Simulation summary

formula & case & theory & remark & result \\
\hline
single Si_Mo defect on a site 4.0 Å under the stepped (321) surface of Mo & - & BEEF-vdW on rescaled rev-vdW-DF2 geometries & the same calculation in rev-vdW-DF2 missed its lab check on pure metals & reaction energy ΔE for host + Si(s) → Si-substituted host + Mo(s) -0.38 eV \\
N in place of one Ta atom 0.9 Å below the N-terminated ε-TaN(10-11) surface & N relaxes off the site & BEEF-vdW on rescaled rev-vdW-DF2 geometries & the same calculation in rev-vdW-DF2 missed its lab check on pure metals; metastable, as a structure with a displaced host atom lies over 1 eV lower & ΔE for host + NH$_{3}$(g) → host with N in place of one Ta + 3/2 H$_{2}$(g) + Ta(s) 3.78 eV; ΔE$_{seg}$ (this site minus the equivalent site at 3.3 Å depth) -1.92 eV \\
P in place of one Si atom 0.4 Å below the Si-terminated NbSi2(10-12) surface & - & rev-vdW-DF2 & this method missed its lab check on pure metals & ΔE for host + PH$_{3}$(g) → host with P in place of one Si + 3/2 H$_{2}$(g) + Si(s) -1.17 eV; ΔE$_{seg}$ (this site minus the equivalent site at 4.1 Å depth) -0.61 eV \\
Si-doped stepped Ru(10$\bar{1}$5) (one substitutional dopant in the top plane) & - & rev-vdW-DF2 & this method missed its lab check on pure metals & reaction energy ΔE for host + Si(s) → Si-substituted host + Ru(s) -2.12 eV; ΔE$_{seg}$ (this site minus the equivalent site at 3.9 Å depth) -1.73 eV \\